First-principles data

Q: What does HSE06-D3(BJ)//r2SCAN+rVV10 with a ωB97M-V cluster correction give for the etch step (*O)3Si(NH2) + HF(g) + H2O(g) → (*O)2SiF(NH2) + *OH + H2O(g) (HF breaking the Si-O back bond, with H2O as the proton's relay) on α-cristobalite SiO2(101) with 4.9 single silanols per nm² (1.63 nm² cell) (remark: not checked against measurements)?
A: The co-adsorption energy of both molecules before reaction (negative if bound) is -1.23 eV, the reaction energy (from the separated reactants to the separated products) is 0.30 eV and the reaction energy (from the separated reactants to the adsorbed products, before desorption) is -0.21 eV.

Task: estimate the HSE06-D3(BJ)//r2SCAN+rVV10 with a ωB97M-V cluster correction result for the etch step (*Si)GeH2F + HF(g) + H2O(g) → *SiH + GeH2F2(g) + H2O(g) (HF breaking the last Ge-Si back bond, with H2O as the proton's relay) on Si(111), with one H on each top Si atom (1.15 nm² cell) (remark: not checked against measurements).
Answer: co-adsorption energy of both molecules before reaction (negative if bound) -0.86 eV, reaction energy (from the separated reactants to the separated products) -0.15 eV, reaction energy (from the separated reactants to the adsorbed products, before desorption) -0.62 eV and desorption energy of both gaseous products 0.47 eV

Task: estimate the rev-vdW-DF2//r2SCAN+rVV10 result for the etch step (*N)2SiF2 + HF(g) + NH3(g) → (*N)SiF3 + *NH + NH3(g) (HF breaking the Si-N back bond, with NH3 as the proton's relay; once the site has reacted with 1 HF) on amorphous Si3N4 with 4.3 NH2 and 4.3 NH per nm² (at the Si that starts bonded to F at 1.59, F at 1.61, N at 1.73 and N at 1.75 Å, whose 1.75 Å bond breaks, 1.16 nm² cell) (remark: not checked against measurements; one patch of a glass that a learned potential made; one site of one small amorphous model; the surface is metastable, as it has a lower form).
Answer: co-adsorption energy of both molecules before reaction (negative if bound) -1.21 eV